Compound; Space group; System; Method; Result
ordered Cs0.6Rb0.4Br0.4I0.6; I4/mmm, No. 139; +2.4% [001] uniaxial strain, lateral dimensions fixed; DFT (PBEsol); "hole effective mass (harmonic mean over directions) 1.087 m_0; strain-induced change in total energy 1.982 meV per atom; uniaxial stress (tension positive) 0.529 GPa"
Ag4PdNiSn2; Pm; -; LAK; calculated band gap Eg 0.00 eV